PW91 run on RuCo11 (Pmm2, #25) finished: density of states within about 0.4 eV of the Fermi level = 1.180 states/eV per atom, spin polarisation near the Fermi level = -31.04 %, largest spin moment on one atom = 1.617 μB
r2SCAN run on Na12In2CuAgO8 (Amm2, #38) finished: density of states within about 0.4 eV of the Fermi level = 0.138 states/eV per atom
rSCAN run on Hf6TaSi7 (C2/m) finished: density of states within about 0.4 eV of the Fermi level = 0.307 states/eV per atom
r2SCAN run on VCo4Ni3Si4 (Pm, #6) finished: density of states within about 0.4 eV of the Fermi level = 0.777 states/eV per atom
LAK run on WReS4 (P21/m), at 3 GPa finished: density of states within about 0.4 eV of the Fermi level = 0.291 states/eV per atom
PBEsol run on Fe (Fm-3m, #225), FM state finished: density of states within about 0.4 eV of the Fermi level = 1.654 states/eV per atom, spin polarisation near the Fermi level = -2.12 %
PW91 run on ZrTaSi2 (Pmc2_1, #26) finished: density of states within about 0.4 eV of the Fermi level = 0.446 states/eV per atom
PBEsol run on MnRhSb6 (C2/m, #12), cell parameters taken from MnCoSb6 finished: density of states within about 0.4 eV of the Fermi level = 0.469 states/eV per atom, spin polarisation near the Fermi level = -71.81 %, largest spin moment on one atom = 1.911 μB
PBEsol run on CoNi3Si8 (C2/m, #12), (100) plane strained biaxially by +2%, remaining dimensions unchanged finished: density of states within about 0.4 eV of the Fermi level = 0.225 states/eV per atom, energy relative to the unstrained cell = 11.79 meV/atom, mean in-plane stress, positive in tension = 7.127 GPa
PBE run on MgZn (P6_3/mmc, #194), uniaxial [0001] strain of +2.4% finished: density of states within about 0.4 eV of the Fermi level = 0.339 states/eV per atom, uniaxial stress, positive in tension = 1.112 GPa
LDA run on ZrTi7N4 (Cm, #8), (001) biaxial strain, ε = -2% finished: density of states within about 0.4 eV of the Fermi level = 0.529 states/eV per atom
PBE run on TlCd (P4/mmm, #123) finished: density of states within about 0.4 eV of the Fermi level = 0.420 states/eV per atom